First-principles data

Within HSE06 on r2SCAN+rVV10 geometries, a vacuum-separated HfO2 (001) slab containing 6 cation planes and constructed from the non-centrosymmetric orthorhombic structure (space group Pca2_1) (polar axis along c, NH substituted for O, 2 per face per 26 Å² cell, face polarity as cut) (remark: not checked against measurements; the film left that phase as it relaxed, and what it became depends on the search; sensitive to the arrangement of H; the k-mesh can miss a band edge) is found to have an ionisation energy (polarization's positive face) of 5.44 eV, an ionisation energy (polarization's negative face) of 5.44 eV, an electron affinity (polarization's positive face) of 1.13 eV, an electron affinity (polarization's negative face) of 1.13 eV and a computed band gap (counting any surface states) of 4.3 eV.

Within one-shot HSE06 on r2SCAN+rVV10 orbitals and geometries, a free-standing (111) film of 5 cation layers cut from monoclinic (P21/c) Hf0.5Zr0.5O2 (Hf and Zr in alternate planes, with 4 × (O replaced by 2 F) on each face per 49 Å² cell) (remark: this method missed its lab check; the k-mesh can miss a band edge) is found to have an ionisation energy (from the bulk band edge, face with the higher vacuum level) of 10.60 eV and an ionisation energy (from the bulk band edge, face with the lower vacuum level) of 10.39 eV.

a vacuum-separated ZrO2 (001) slab containing 6 cation planes and constructed from the non-centrosymmetric orthorhombic structure (space group Pca2_1) (polar axis along c, 3 H2O adsorbed on each surface and 1 H⁺ transferred from the positive to the negative surface per 27 Å² cell) was studied in r2SCAN+rVV10 (remark: not checked against measurements; some molecules are loosely bound and turn easily; sensitive to the arrangement of H; the k-mesh can miss a band edge), where its ionisation energy (polarization's positive face) equals 6.37 eV, its ionisation energy (polarization's negative face) equals 5.47 eV, its electron affinity (polarization's positive face) equals 1.95 eV, its electron affinity (polarization's negative face) equals 1.05 eV and its computed band gap (counting any surface states) equals 4.4 eV.